DFT results

Crystal	System	Functional	Remark	Binding energy (positive if bound) relative to interstitial H 6.8 Å into the Si (Fermi level at the VBM of Si0.75Ge0.25) [eV]	Binding energy (positive if bound) relative to interstitial H 6.8 Å into the Si (Fermi level at mid-gap of Si0.75Ge0.25) [eV]	Binding energy (positive if bound) relative to interstitial H 6.8 Å into the Si (Fermi level at the CBM of Si0.75Ge0.25) [eV]
B on Si's site with added H near the interface of pseudomorphic Si0.75Ge0.25 on Si(001)	z = 0.7 Å into Si, with z = 0 at interface 1	HSE	one site in one model; not checked against measurements	0.88	0.88	0.09